PdPtSn2S8 (P-1) / r2SCAN+D3(BJ) / largest S–ligand distance in the first coordination shell: 2.559 Å
Ga2SSeTe2Zn (#1), (100) biaxial strain, ε = +1.6% / r²SCAN / largest S–ligand distance in the first coordination shell: 2.395 Å / out-of-plane strain normal to (100): -1.196 %
Ge3SSe2Y6 (#12), (001) biaxial strain, ε = +0.75% / r²SCAN / largest S–ligand distance in the first coordination shell: 2.939 Å / out-of-plane strain normal to (001): -0.545 %
PbSnSSe (P2/m), -0.8% biaxial strain in the (010) plane / r²SCAN / largest S–ligand distance in the first coordination shell: 3.030 Å / out-of-plane strain normal to (010): 0.680 %
cesium strontium magnesium sulfide (Cs2SrMg2S4) (#12), (001) biaxial strain, ε = +1.6% / HSE / largest S–ligand distance in the first coordination shell: 2.523 Å / out-of-plane strain normal to (001): -0.841 %
AsInS (#11), uniaxial strain ∥ [100]: +2.4% / r²SCAN / largest S–ligand distance in the first coordination shell: 3.073 Å
GeS2 (Fdd2), -0.8% uniaxial strain along [010] / GGA-PBEsol / largest S–ligand distance in the first coordination shell: 2.234 Å / strain averaged over the two transverse directions: 0.095 %
Cu2Ga2SSe3 (#5), P = 2 GPa / HSE / largest S–ligand distance in the first coordination shell: 2.300 Å / change in cell volume: -2.702 %
hafnium zirconium sulfide (Hf2ZrS6) (#8), uniaxial strain ∥ [100]: -1% / r²SCAN / largest S–ligand distance in the first coordination shell: 2.618 Å / strain averaged over the two transverse directions: 0.494 %
Ag2S3Si (#9), P = 6 GPa / GGA-PBEsol / largest S–ligand distance in the first coordination shell: 2.467 Å / change in cell volume: -8.197 %
yttrium sulfide fluoride (#62), (001) biaxial strain, ε = -3% / r²SCAN / largest S–ligand distance in the first coordination shell: 3.056 Å / out-of-plane strain normal to (001): 1.270 %
ordered Ta3Te1.5S0.5 (#38), uniaxial strain ∥ [010]: -2% / r2SCAN+D3(BJ) / largest S–ligand distance in the first coordination shell: 2.605 Å / strain averaged over the two transverse directions: 0.667 %
ordered MgS0.2Se0.8 (#71), P = 8 GPa / r²SCAN / largest S–ligand distance in the first coordination shell: 2.622 Å / change in cell volume: -9.068 %
HfZrS2Te2 (Cm), +2% biaxial strain in the (100) plane / r2SCAN+D3(BJ) / largest S–ligand distance in the first coordination shell: 2.576 Å / out-of-plane strain normal to (100): -1.003 %
Ag3PS4 (Pmn21), +0.5% biaxial strain in the (100) plane / r²SCAN / largest S–ligand distance in the first coordination shell: 2.072 Å / out-of-plane strain normal to (100): -0.546 %
H4La4S2SeTe (#12), (010) biaxial strain, ε = +1.5% / r²SCAN / largest S–ligand distance in the first coordination shell: 3.135 Å / out-of-plane strain normal to (010): -0.813 %
C3SSe2Y6 (#12), P = 1.5 GPa / r²SCAN / largest S–ligand distance in the first coordination shell: 2.858 Å / change in cell volume: -1.365 %
magnesium sulphate (#63), P = 7.5 GPa / r²SCAN / largest S–ligand distance in the first coordination shell: 1.488 Å / change in cell volume: -7.945 %
Cl6NS2Sb (#71) / HSE06+D3 / largest S–ligand distance in the first coordination shell: 1.475 Å
chalcopyrite copper gallium disulfide, (001) biaxial strain, ε = +1.5% / HSE (remark: doubtful: two programs disagree under PBEsol) / largest S–ligand distance in the first coordination shell: 2.342 Å
Au2SSe3Tl2 (#38), uniaxial strain ∥ [010]: +1.2% / r²SCAN / largest S–ligand distance in the first coordination shell: 2.393 Å / strain averaged over the two transverse directions: -0.308 %
Ba2SrCaS4 (P2/m), +1.5% uniaxial strain along [100] / HSE / largest S–ligand distance in the first coordination shell: 3.194 Å / strain averaged over the two transverse directions: -0.391 %
S3Se5 (#1) / HSE06+D3 / largest S–ligand distance in the first coordination shell: 2.245 Å
Cd2Zn3S2Se3 (Imm2), -1.5% uniaxial strain along [010] / r²SCAN / largest S–ligand distance in the first coordination shell: 2.534 Å / strain averaged over the two transverse directions: 0.466 %
ordered InSe0.25S0.75 (#8), (100) biaxial strain, ε = +0.5% / r2SCAN+D3(BJ) / largest S–ligand distance in the first coordination shell: 2.538 Å / out-of-plane strain normal to (100): -0.379 %
GaAlS2Se (Cm), -1.2% uniaxial strain along [010] / r²SCAN / largest S–ligand distance in the first coordination shell: 2.330 Å / strain averaged over the two transverse directions: 0.241 %
copper thiophosphate (#31), (001) biaxial strain, ε = +0.8% / r²SCAN / largest S–ligand distance in the first coordination shell: 2.340 Å / out-of-plane strain normal to (001): -0.445 %
Pt2S3Se3Ti (#8), (001) biaxial strain, ε = -2.25% / r2SCAN+D3(BJ) / largest S–ligand distance in the first coordination shell: 2.501 Å / out-of-plane strain normal to (001): 2.447 %
orthorhombic germanium monosulfide / r2SCAN+rVV10 / largest S–ligand distance in the first coordination shell: 2.439 Å
Sn3S2Se4 (Cm), +1% biaxial strain in the (001) plane / r2SCAN+D3(BJ) / largest S–ligand distance in the first coordination shell: 2.621 Å / out-of-plane strain normal to (001): -0.752 %
Cd3HgSTe3 (Pm), at 6 GPa / HSE / largest S–ligand distance in the first coordination shell: 2.525 Å / change in cell volume: -10.31 %
MgZnSeS (P1), -1.2% biaxial strain in the (001) plane / r²SCAN / largest S–ligand distance in the first coordination shell: 2.480 Å / out-of-plane strain normal to (001): 1.083 %